First-principles data

With r2SCAN+rVV10, we obtain for UPb₂Cl₈ [C2/m] an electron mass (at 8° from the normal to the bc plane) of 8.8 m_e, an electron mass (along b) of 15 m_e and an electron mass (at 8° from c) of 32 m_e.
With r²SCAN, we obtain for gold-197 Mössbauer spectra of AuTi₄GeN₂ [P6̄m2] a quadrupole splitting (Au) of -3.43 mm/s, a field gradient Vzz (Au) of -32.4 ×10²¹ V/m² and a field gradient's asymmetry (Au) of 0.00.
With r²SCAN, we obtain for BaLa2Pt [R3m] a states at the Fermi level of 0.80 per eV per atom.
With r2SCAN with spin–orbit coupling, we obtain for alpha-MnCl₂·4H₂O an orbital moments (spins along [1 0 −0.07], Mn) of 0.003 μB and an orbital moments (spins along b, Mn) of 0.002 μB.
Calculations on WLa₂SrO₇ [P2₁/c] with r²SCAN yield an electron polaron mass of 12 m_e.
With r2SCAN with HSE06 band edges, we obtain for La at the Ca position in scheelite WCaO₄ (at the defect's most favorable μ limit) (remark: further charges may be stable) a formation energy with Fermi level at valence band top (charge 0) of 0.67 eV.
With r2SCAN with spin–orbit coupling, we obtain for Fe4Ru8GaSi3 [R-3m] a magnetic anisotropy constant of 0.20 MJ/m³.
Calculations on the Lu₂WO₆(001) (P2/c)/PbSe(110) (Fm3̄m) interface with r2SCAN+rVV10 yield a work of separation of 0.68 J/m² and an interface dipole of -0.21 eV.
Calculations on BiEu₂Rb₂Sb [P4mm] with r2SCAN with spin–orbit coupling yield an orbital moments (spins along c, Bi) of 0.013 μB, an orbital moments (spins along c, Sb) of 0.005 μB, an orbital moments (spins along a, Eu) of -0.053 μB, an orbital moments (spins along a, Bi) of 0.015 μB and an orbital moments (spins along a, Sb) of 0.005 μB.
With r2SCAN+U, we obtain for a disordered solid solution of Zn(V₀.₁₂₅Al₀.₈₇₅)₂O₄ [I4₁/amd] a mean sizes of spin moments in atomic spheres (V) of 1.52 μB.
Calculations on Ni4Pt4Cu [I4/mmm] with r2SCAN with spin–orbit coupling yield an orbital moments (spins along c, Ni) of 0.026 μB, an orbital moments (spins along c, Pt) of 0.082 μB, an orbital moments (spins along a, Ni) of 0.028 μB and an orbital moments (spins along a, Cu) of -0.006 μB.
With HSE06, we obtain for non-crystalline silicon-antimony-sulfur (11 at.% Si, 9 at.% Sb and 80 at.% S) (remark: a learned potential made the glass; the network and its density may be an artifact of the potential) a calculated gap without tail states of 3.223 eV.
Calculations on B1 NpAs with r²SCAN yield a states at the Fermi level of 0.13 per eV per atom.
With r2SCAN with HSE06 band edges, we obtain for Mn at the Nb position in NbAlBa₂O₆ [Fm3̄m] a transition level above valence band (+2/+1) of 0.56 eV, a transition level above valence band (+1/0) of 0.77 eV, a transition level below conduction band (+1/0) of 3.72 eV, a transition level above valence band (0/-1) of 1.04 eV and a transition level below conduction band (0/-1) of 3.44 eV.
Calculations on orthorhombic CoP with r²SCAN yield a spin wave stiffness of 428 meV Å² and an exchange stiffness of 2.2 pJ/m.
Calculations on Cr₃Zn₂MgO₈ [R3̄m] with r²SCAN yield a Curie temperature of 114 K, a mean field temperature of 160 K, a Curie Weiss temperature of 160 K, a magnon bandwidth of 44 meV, a spin wave stiffness of 71 meV Å² and an exchange stiffness of 1.6 pJ/m.
With r²SCAN, we obtain for In₆Au₃Ba₂ [P6̄2m] a quadrupole coupling size (Au) of 107 MHz and a highest NQR line (Au) of 59.9 MHz.
Calculations on interstitial H in HgGa4Sb4Te [R3m] with HSE06 yield a transition level above valence band (+1/-1) of 0.36 eV and a transition level below conduction band (+1/-1) of 0.21 eV.
With r²SCAN, we obtain for GaAsO₄ [C222₁] (absolute temperature 600 K) a frequency below which heat is carried in 100 nm grains (50%) of 60 cm-1 and a frequency below which heat is carried in 100 nm grains (90%) of 139 cm-1.
With r2SCAN+U, we obtain for PdMnF₆ [R3̄] an energy above hull of 0.0 meV/atom and a density of 4.62 g/cm³.
With r²SCAN, we obtain for Nb2Mn3Ir [C2] a plasma frequency of 1.89 eV, a rms Fermi velocity of 1.49 ×10⁵ m/s, a resistivity times mean free path of 22.3 ×10⁻¹⁶ Ω m², a lowest plasma frequency of 1.72 eV, a highest plasma frequency of 2.05 eV and a resistivity times mean free path along best axis of 19.3 ×10⁻¹⁶ Ω m².
With r²SCAN, we obtain for Y3IrAu2 [P4/mmm] a field gradient Vzz (Ir) of -0.85 ×10²¹ V/m², a field gradient's asymmetry (Ir) of 0.00, a quadrupole coupling size (Ir) of 16.8 MHz, a highest NQR line (Ir) of 8.38 MHz, a field gradient Vzz (Au) of 0.39 ×10²¹ V/m² and a field gradient's asymmetry (Au) of 0.00.
With r²SCAN, we obtain for AgYSr₂ [P4mm] a magnetic moment of 0.00 μB/atom.
With HSE06, we obtain for Te on Sb's site in YSbS3 [P21/m] (remark: further charges may be stable) a transition level above valence band (+1/-1) of 0.79 eV and a transition level below conduction band (+1/-1) of 0.59 eV.
With r2SCAN with spin–orbit coupling, we obtain for ZnPt₈Fe₂ [C2/m] a magnetic anisotropy constant of 1.79 MJ/m³, a magnetic anisotropy energy of 0.90 meV per magnetic atom, a magnetic anisotropy field of 7.1 T, a magnetic hardness parameter of 2.36 and a bound on the energy product of 80 kJ/m³.
Calculations on SnHfK₂Te₄ [P2/m] with r2SCAN+rVV10 shifted to the HSE06 gap yield a direct absorption at 589 nm of 39 per μm.
Calculations on FeV₂ [I4/mmm] with r2SCAN with spin–orbit coupling yield an orbital moments (spins along c, Fe) of 0.037 μB and an orbital moments (spins along a, Fe) of 0.036 μB.
With r2SCAN with HSE06 band edges, we obtain for Re on Zr's site in ZrO2 [P42/nmc] (in the growth that favours it most) a formation energy with Fermi level at valence band top (charge +3) of -6.96 eV, a formation energy with Fermi level at valence band top (charge +2) of -4.60 eV, a formation energy with Fermi level at valence band top (charge +1) of -1.76 eV, a formation energy with Fermi level at valence band top (charge 0) of 2.29 eV and a formation energy with Fermi level at valence band top (charge -1) of 6.82 eV.
With r²SCAN, we obtain for Co₃Na₅F₁₂ [P6̄2m] a mean field temperature of 37 K and a Curie Weiss temperature of 37 K.
Calculations on C₁₄H₁₁BrClNO [P1̄] with r2SCAN+rVV10 shifted to the HSE06 gap yield a Abbe number of 5.8.
With r²SCAN, we obtain for iridium-193 Mössbauer spectra of IrSnBiO₆ [P3̄1c] a quadrupole splitting (Ir) of -0.14 mm/s, a field gradient Vzz (Ir) of -0.88 ×10²¹ V/m² and a field gradient's asymmetry (Ir) of 0.19.
With r²SCAN, we obtain for Pt₅Rh₂Ni [Fmmm] a field gradient's asymmetry (Rh) of 0.76.